Calculated properties

With PBEsol on rescaled r²SCAN geometries, we obtain for an isolated 1.08 nm thick (0001) slab of osmium (P6_3/mmc) (5 atomic layers thick, top surface covered by an ordered hydrogen overlayer at 7.7 atoms nm⁻²) (remark: not checked against measurements) an adsorption energy per H atom (against ½ H2, negative if bound, without zero-point energy) of -0.69 eV.